First-principles data

- amorphous In-Ga-O with In:Ga = 1:1, In atom (bonded to 6 O; 3.30 Å from the defect) at an O vacancy holding two H (charge 0; as two H on metals; the missing O was bonded to 1 In and 2 Ga; nearest metals Ga at 1.8 Å, In at 2.1 Å, Ga at 2.9 Å, Ga at 3.0 Å and Ga at 3.3 Å): r²SCAN (remark: not checked against measurements; a learned potential made the glass; includes a lasting rearrangement of the glass; with the core hole its sign may differ) initial-state In 1s binding-energy shift (relative to its element's mean in the defect-free film) -0.41 eV, initial-state In 1s binding-energy shift (relative to the same atom without the defect) -0.50 eV
- aqueous cleavage of the Sn-O bond of Sn(OH)3-OSn(OH)2CH3 (a cluster model of a tin-oxo resist) by F⁻, 1 M etchant, 3 more waters treated explicitly, bond from the metal to the incoming group forms first: PBE0-D3(BJ)/SMD//B3LYP-D4 (remark: this method missed its lab check; includes the metal's uptake of water; the metal may hold too few waters; forms with a further bridge, which can be much lower, were left out) Gibbs energy of the reactant complex relative to the separated reactants (25 °C) -12.3 kJ/mol, Gibbs energy of the first transition state relative to the separated reactants (Sn-F forms and H transfer, 25 °C) 1.1 kJ/mol, Gibbs energy of the intermediate relative to the separated reactants (with the bond whole and a new group other than water on the metal, 25 °C) -51.2 kJ/mol, Gibbs energy of the second transition state relative to the separated reactants (Sn-O breaks, 25 °C) -12.8 kJ/mol, Gibbs energy of the product complex relative to the separated reactants (25 °C) -27.7 kJ/mol
- Au single atom + V_Te(top) + V_Te(bottom), same column, in free-standing 1H-MoTe2 monolayer: r²SCAN+rVV10 (remark: not checked against measurements; leaving the opening costs more) barrier to pass through the sheet from where it lands 0.63 eV, barrier to pass through the sheet from its deepest site 0.68 eV
- dissociation of adsorbed CH2NH into adsorbed CH2N and H on Ru(10-11): rev-vdW-DF2 (remark: this method missed its lab check) activation barrier from the adsorbed reactant 1.12 eV, energy of the transition state relative to the gas-phase reactant -1.32 eV
- wurtzite AlN(0001) thin-film capacitor with its top and bottom Al(111) electrodes shorted together, 8 cation layers thick, fcc Al strained to match the film, abrupt interfaces, single domain: PBEsol with a finer k-mesh on r²SCAN+rVV10 geometries (remark: the same calculation in HSE06 missed its lab check; an electrode reconstructed) electron barrier (interface that the polarization points away from) 1.83 eV, electron barrier (interface that the polarization points toward) 1.92 eV, hole barrier (interface that the polarization points away from) 2.39 eV, hole barrier (interface that the polarization points toward) 2.31 eV
- clean (110) surface of InAs, reaction Be (adatom) + In (top layer) → Be (top layer) + In (adatom) (an adatom's exchange into the top layer), A = 1.57 nm² per surface cell: ωB97M-V//r²SCAN+rVV10 (remark: not checked against measurements) activation barrier 0.48 eV, reverse barrier 1.71 eV
- amorphous Al2O3 with 7.2 OH/nm², full inhibitor layer of phenol (bound by phenol + OH* → C6H5O* + H2O), 1.11 nm² periodic slab, molecular surface concentration 3.6 nm⁻²: r²SCAN+rVV10 (remark: one patch of a glass that a learned potential made; the slab has a lower form) diameter of the widest opening once the most weakly held molecule is removed 3.8 Å, fraction of the surface covered by the molecules' van der Waals spheres 0.92, diameter of the widest opening 1.3 Å, mean height of the molecules' top atoms above the surface 3.8 Å
- amorphous HfO2 with 6.7 OH per nm², reaction HfCl4 → HfCl3* + Cl* at a full inhibitor layer of benzenethiol (bound by PhSH + OH* → C6H5S* + H2O; 4.2 per nm²), 1.19 nm² cell: HSE06-D3(BJ)//r²SCAN+rVV10 (remark: not checked against measurements; one patch of a glass that a learned potential made) transition-state energy (relative to the separated reactants) 0.17 eV, activation barrier (from the adsorbed state) 0.93 eV, shift of the transition-state energy by the inhibitor (inhibited less uninhibited surface, each at its best site) 2.53 eV, reaction energy (from the separated reactants to the adsorbed products) -0.09 eV
- 3C-SiC:Sn (F-43m, 1.56% of C sites, [Sn] = 7.6×10²⁰ cm⁻³), periodic dopants in the neutral charge state, lattice vectors of the r2SCAN-relaxed undoped host, spin-orbit effects omitted: HSE06 on r²SCAN geometries (remark: not checked against measurements) dopant scattering potential for electrons (rms matrix element times cell volume, between states 1.44 Å⁻¹ apart and 0.00 eV from the band edge) 92 eV Å³
- gaseous Au(CO), name: carbonylgold: ωB97M-V//ωB97X-D3(BJ) Au 6s share of the extra electron's orbital in the relaxed anion 88 %, C 2p share of the extra electron's orbital in the relaxed anion 5 %, root-mean-square radius of the extra electron's orbital in the relaxed anion 2.0 Å
- rutile titanium(IV) oxide [P42/mnm], interstitial hydrogen atom (H_i), Cs geometry, charge q = +1: PBEsol at r²SCAN's lattice (remark: the perfect host has unstable modes in r2SCAN) bond length H-O (at the defect) 0.995 Å, distance H···O (to the nearest acceptor that the defect's H faces) 2.046 Å
- one added water molecule (whole or as two hydroxyls) in amorphous In-Zn oxide (In:Zn = 1:1), at a site beside a void where it rests at charge 0 as two hydroxyls, with O bonded to Zn at 1.98 Å, Zn at 2.08 Å, In at 2.32 Å, and O bonded to Zn at 2.03 Å, Zn at 2.03 Å, In at 2.24 Å: r²SCAN (remark: a learned potential made the glass; not checked against measurements, and a related check on crystals missed; one site in one model; includes a lasting rearrangement of the glass) energy as two hydroxyls less that as the whole molecule -1.57 eV
- SiF4(a) → SiF3(a) + F(a) on the Si-terminated (10-12) face of NbSi2: RPBE//rev-vdW-DF2 (remark: not checked against measurements) reaction energy (each species adsorbed separately) 0.02 eV
- nitrogen-on-oxygen substitutional defect in InGaZnO4 (amorphous, low density, 5.53 g/cm³), O site whose first shell was In at 2.13, 2.16, 2.22 and 2.34 Å, electron chemical potential at the CBM, atomic chemical potentials set by ½N2 and ½O2: HISS (remark: a learned potential made the glass; not checked against measurements, and a related check on crystals missed; a single hole may be bound too weakly; one site in one model) formation energy (charge 0) 4.85 eV
- indium monoantimonide-I, zinc on the indium site (Zn_In): DD-RSH-CAM (remark: this method missed its lab check) highest stable charge 0.00 e, lowest stable charge -1 e
- gaseous CrCl3⁺, triplet, cation of: chromium trichloride: B2GP-PLYP-D3(BJ)//ωB97X-D3(BJ) (remark: spin-contaminated) electronic energy of the quintet relative to the triplet 1.19 eV
- TiN(001)/m-HfO2(010)/TiN(001) stack, interstitial H (1.7 Å into the monoclinic HfO2(010) from the electrode's outer plane; nearest its centre are H at 0.0 Å, Ti at 1.8 Å and Hf at 2.1 Å) in a stack: PBEsol on r²SCAN geometries (remark: atoms' shifts narrowly missed their lab check; one small model of the interface; the stack has a lower, rebuilt form; includes a wider rearrangement of the stack; atoms move off their sites) initial-state Ti 2p binding-energy shift caused by the defect (one atom 3.3 Å from the defect's centre) 0.07 eV, initial-state O 1s binding-energy shift caused by the defect (one atom 3.4 Å from the defect's centre) -0.16 eV, initial-state Ti 2p binding-energy shift caused by the defect (one atom 3.4 Å from the defect's centre) 0.04 eV, initial-state O 1s binding-energy shift caused by the defect (one atom 3.5 Å from the defect's centre) -0.55 eV
- tetragonal P42/nmc HfO2 with Si substituting 6.25% of the cations, -3% biaxial strain relative to the polar phase's (001) plane, lowest-energy orientation for this phase, one Hf30Si2O64 SQS cell: r²SCAN+rVV10 (remark: not checked against measurements; the tetragonal cell is distorted, and is tetragonal only on average) shortest edge of the pseudocubic cell 4.838 Å, middle edge of the pseudocubic cell 5.112 Å, longest edge of the pseudocubic cell 5.264 Å
- Mo3Al8 [C2/m], off-center substitutional N at the Mo site, Mo 2a site, β = 101°: r²SCAN (remark: not checked against measurements; a host atom left its site as it relaxed) formation energy relative to that of N's most stable site (extreme Al-rich limit, where a native defect costs no energy) 0.05 eV, formation energy relative to that of N's most stable site (extreme Mo-rich limit, where a native defect costs no energy) 2.81 eV, formation energy relative to that of N's most stable site (chemical potentials midway between their two extremes) 1.42 eV
- Mo((CH3)3CN)2(N(CH3)2)2 adsorbed on Mo/Si-terminated tetragonal MoSi2(110): optB88-vdW//rev-vdW-DF2 (remark: the same calculation in rev-vdW-DF2 missed its lab check) adsorption energy (negative if bound) -3.28 eV, formation energy (against Mo(s), CH4(g), NH3(g) and H2(g)) 6.85 eV
- gas-phase oxidative addition Rh(EtCp)(CO) + SiH4 → RhH(EtCp)(SiH3)(CO): ωB97X-D3(BJ) reaction entropy at 298 K and 1 bar -158.7 J/(mol K), zero-point contribution to the reaction enthalpy 12.5 kJ/mol
- interstitial H inside the layer in free-standing monolayer 2H-MoTe2: dielectric-dependent range-separated hybrid r²SCAN (remark: the defect holds the carrier little better than the perfect sheet does; such values missed their lab check) transition level above valence band (0/-1) 1.69 eV, transition level below conduction band (0/-1) 0.22 eV, transition level relative to the vacuum level (0/-1) -3.71 eV
- bare tungsten(110), reaction Hf(NMe2)4 → C8H23HfN4* + H* (by C-H scission; Hf(NMe2)4 = tetrakis(dimethylamido)hafnium) at a full inhibitor layer of ethanethiol (bound by EtSH → C2H5S* + ½ H2; 6.1 per nm²), less one molecule per cell,, 10 Pa gas pressure, 1.48 nm² cell: transition-state theory on rev-vdW-DF2//r²SCAN+rVV10 (remark: not checked against measurements; assumes that the H is carried off; the inhibitors move aside, over an unknown barrier; with estimated vibrations) log10 of the net rate per site in s⁻¹, ignoring competing reactions (150 °C) -12.6, log10 of the net rate per site in s⁻¹, ignoring competing reactions (250 °C) -11.5, log10 of the net rate per site in s⁻¹, ignoring competing reactions (350 °C) -10.7
- gaseous InMe3(OMe2), name: (dimethyl ether)trimethylindium: binary-encounter-Bethe (BEB) theory on Hartree-Fock orbitals with an ωB97M-V threshold (remark: not checked against measurements) total electron-impact ionization cross section at 10 eV 0.568 Å², total electron-impact ionization cross section at 12 eV 1.34 Å², total electron-impact ionization cross section at 15 eV 3.02 Å², total electron-impact ionization cross section at 20 eV 7.35 Å², total electron-impact ionization cross section at 30 eV 13.7 Å², total electron-impact ionization cross section at 50 eV 19.3 Å²